{"compound": "α-Al2O3", "space_group": "R-3c", "system": "C on O's site next to Si on Al's site, charge -3, atom: Si with 1 C at 1.70 Å and 2 O at 1.80 Å, part of the defect", "method": "r²SCAN ΔSCF", "remark": "such values missed their lab check; the frozen core may make Si's shifts 10 to 20% too large", "core-level Si 2p binding-energy shift (relative to Si on Al's site at charge +1) [eV]": -6.41, "initial-state part of the Si 2p shift (relative to Si on Al's site at charge +1) [eV]": -5.98, "final-state (screening) part of the Si 2p shift (relative to Si on Al's site at charge +1) [eV]": -0.43}